Computed values

Task: estimate the LDA result for the (10-10) surface of aluminum nitride (10.7-Å-thick slab).
Answer: surface energy 2.49 J/m²

Task: estimate the PBE result for the (001) surface of CuAl5 (P2/m) (6.7-Å-thick slab) (remark: doubtful: it includes the strain energy of another functional's geometry).
Answer: surface energy 0.73 J/m²

Q: What does MACE-MPA-0 (machine-learned potential) give for the (110) surface of Fe3CoB2 (Fmm2) (5.4-Å-thick slab)?
A: The surface energy is 2.76 J/m².

Q: What does PET-MAD-S 1.6 (machine-learned potential) give for the (11-20) surface of PbSnSTe (R3m) (4.4-Å-thick slab)?
A: The surface energy is 0.15 J/m².

Q: What does PET-OMat-S (machine-learned potential) give for the (11-20) surface of HfTaN2 (P-6m2) (7.6-Å-thick slab)?
A: The surface energy is 2.08 J/m².

Task: estimate the PBEsol result for the (110) surface of ordered Hf0.5Zr0.5O2 (I4_1/a) (7.1-Å-thick slab).
Answer: surface energy 1.14 J/m²

Task: estimate the r2SCAN result for the (001) surface of FeB-type YNi (13.5-Å-thick slab) (remark: doubtful: it includes the strain energy of another functional's geometry).
Answer: surface energy 1.38 J/m²

Q: What does PBEsol give for the (010) surface of FeCoB2 (Pmc2_1) (7.8-Å-thick slab)?
A: The surface energy is 3.52 J/m².

Task: estimate the PBEsol result for the (110) surface of tungsten digermanide (I4/mmm) (9.4-Å-thick slab).
Answer: surface energy 1.93 J/m²

Q: What does PBE give for the (101) surface of Nb2WMo2 (I4/mmm) (9.4 Å film)?
A: The surface energy is 3.11 J/m².

Task: estimate the LDA result for the (100) surface of stishovite (silica) (P4_2/mnm) (6.3-Å-thick slab) (remark: doubtful: it includes the strain energy of another functional's geometry).
Answer: surface energy 1.65 J/m²
As measured, SiO2 (phase not stated) has a mean surface energy of 0.287 J/m² (surface free energy in vacuo).

Task: estimate the PET-OMat-S (machine-learned potential) result for the (11-20) surface of germanium carbide (R-3m) (6.5-Å-thick slab).
Answer: surface energy 1.46 J/m²

Q: What does PET-OMat-S (machine-learned potential) give for the (100) surface of In2GaAl2Sb5 (Imm2) (9.1-Å-thick slab)?
A: The surface energy is 0.43 J/m².

Q: What does r2SCAN give for the (010) surface of tricobalt boride (Pnma) (9.8-Å-thick slab) (remark: doubtful: it includes the strain energy of another functional's geometry)?
A: The surface energy is 2.87 J/m².

Task: estimate the PW91 result for the (110) surface of CsCl-type RuSi (Pm-3m) (8.3 Å film) (remark: doubtful: it includes the strain energy of another functional's geometry).
Answer: surface energy 1.67 J/m²

Q: What does PBE give for the (100) surface of In3NAs2 (I-4m2) (6.1-Å-thick slab) (remark: doubtful: it includes the strain energy of another functional's geometry)?
A: The surface energy is 0.57 J/m².

Q: What does PET-OMAD-S (machine-learned potential) give for the (001) surface of Mg3Ru2 (P4_132) (7.0-Å-thick slab)?
A: The surface energy is 1.44 J/m².

Q: What does LDA give for the (10-10) surface of hexagonal cadmium telluride (P6_3mc) (11.9-Å-thick slab) (remark: doubtful: it includes the strain energy of another functional's geometry)?
A: The surface energy is 0.31 J/m².

Task: estimate the PBEsol result for the (010) surface of ordered TiSi0.5Ge0.5 (C2/m) (3.6-Å-thick slab).
Answer: surface energy 1.84 J/m²

Q: What does SevenNet-0 (machine-learned potential) give for the (10-10) surface of AgPd2AuSn2 (P-3m1) (12.1-Å-thick slab) (remark: doubtful: the cells may differ in a second way, such as a distortion that only some of them made, so their differences needn't come from the stated change)?
A: The surface energy is 0.50 J/m².

Task: estimate the r2SCAN result for the (001) surface of TiAu2 (I4/mmm) (12.7-Å-thick slab) (remark: doubtful: it includes the strain energy of another functional's geometry).
Answer: surface energy 1.75 J/m²

Q: What does WC give for the (001) surface of gallium dichloride (Pnna) (14.2-Å-thick slab) (remark: doubtful: it includes the strain energy of another functional's geometry)?
A: The surface energy is 0.09 J/m².

Task: estimate the PBE result for the (11-20) surface of MgPbSeTe (R3m) (8.5-Å-thick slab).
Answer: surface energy 0.24 J/m²

Q: What does PBEsol give for the (101) surface of titanium diantimonide (I4/mcm) (4.3-Å-thick slab)?
A: The surface energy is 1.09 J/m².